When loss of one H from SiHOC(CF3)(CHC(CF3)(O))* to form SiOC(CF3)(CHC(CF3)(O))* and H* on iridium (111) is calculated with optB88-vdW//rev-vdW-DF2 (remark: the same calculation in rev-vdW-DF2 missed its lab check), the Ea from the adsorbed reactant is 0.41 eV.
We ran rev-vdW-DF2 on the reaction COH* → OH* + C* on N/Ti-terminated TiN(100) (remark: this method missed its lab check) and found that its Ea from the adsorbed reactant is 0.32 eV.
We ran r2SCAN+rVV10//rev-vdW-DF2 on CH2C(ads) → CHC(ads) + H(ads) on the Rh(211) surface (remark: the same calculation in rev-vdW-DF2 missed its lab check; the slab's lower magnetic state isn't used) and found that its Ea from the adsorbed reactant is 0.26 eV.
We ran rev-vdW-DF2 on the reaction CH3CH2CH2CH* → CH3CH2CH2C* + H* on Si-terminated tetragonal WSi2(112) (remark: this method missed its lab check) and found that its Ea from the adsorbed reactant is 0.71 eV.
When loss of one H from AlH3(N(CH3)3)* to form AlH2(N(CH3)3)* and H* on nickel (111) is calculated with optB88-vdW//rev-vdW-DF2 (remark: the same calculation in rev-vdW-DF2 missed its lab check; it probably has a faster way to split), the Ea from the adsorbed reactant is 0.02 eV and the Ea,app (from the gas-phase reactant) is -2.77 eV.
When TaI3* → TaI2* + I* on the Si-terminated TaSi2(10-12) surface is calculated with r2SCAN+rVV10//rev-vdW-DF2 (remark: the same calculation in rev-vdW-DF2 missed its lab check; the surface itself rearranges), the Ea from the adsorbed reactant is 0.31 eV.
We ran r2SCAN+rVV10//rev-vdW-DF2 on SiBrCl2* → SiCl2* + Br* on the Si-terminated C54-TiSi2(111) surface (remark: the same calculation in rev-vdW-DF2 missed its lab check) and found that its Ea from the adsorbed reactant is 0.13 eV.
We ran rev-vdW-DF2 on Al–I bond scission in Al(Me-amd)I2* yielding Al(Me-amd)I* + I* on the Al/Ni termination of NiAl(110) (Me-amd: N,N'-dimethylacetamidinate) (remark: this method missed its lab check; an earlier saddle may be higher; the top lies below the separated reactants or products) and found that its Ea from the adsorbed reactant is -0.03 eV and its Ea,app (from the gas-phase reactant) is -1.79 eV.